{"formula": "diffusion of Ag along the Σ11 (113)[1-10] symmetric tilt GB in fcc Rh", "xc": "PBEsol", "remark": "the same calculation in r2SCAN missed its lab check", "segregation energy from the energetically most favorable site in bulk rhodium (negative if exothermic) [eV]": -0.35}